Formula, Symmetry, System, Theory, Remark, Result
diamond cubic elemental silicon, "Fd-3m, cubic", "Ga_Si–Se_Si, net spin 0 μB at charge +1 and 1 μB at charge 0", r2SCAN, depends on the cell's size; such energies were too low in their lab check, "vertical emission energy for radiative electron capture at charge state +1 0.12 eV; vertical excitation energy from the defect level to the CBM, initial charge state 0 0.18 eV; Eem^vert (h⁺ capture, initial q = 0) 0.59 eV; vertical photoionisation energy for hole release from charge state +1 0.65 eV"
β-Ga2O3, C2/m, "C on O's site next to interstitial H, on the O site with 3 Ga neighbours at a mean 1.91 Å, net spin 0 μB at charge +3 and 1 μB at charge +2, in a metastable form at charge +3", HISS, it has rearranged away from the named sites; one charge is never the lowest (negative U); such values missed their lab check, "vertical emission energy for radiative electron capture at charge state +3 1.23 eV; vertical excitation energy from the defect level to the CBM, initial charge state +2 4.59 eV"
A-type lanthanum(III) oxide, -, "point defect Ti_La, net spin 0 μB at charge -1 and 1 μB at charge -2", DD-r2SCAN, the spin is unsure; a lower electronic state was found; the host also self-traps holes; such values missed their lab check, "Eem^vert (h⁺ capture, initial q = -2) 4.23 eV"
beta-trisilicon tetranitride, -, "C_Si–V_N, on the N site with 3 Si neighbours at a mean 1.74 Å, net spin 1 μB at charge 0 and 0 μB at charge -1, in a metastable form at charge 0", HISS, such values missed their lab check, "vertical emission energy for radiative electron capture at charge state 0 1.36 eV; vertical excitation energy from the defect level to the CBM, initial charge state -1 3.65 eV; Eem^vert (h⁺ capture, initial q = -1) 2.97 eV; vertical photoionisation energy for hole release from charge state 0 5.27 eV"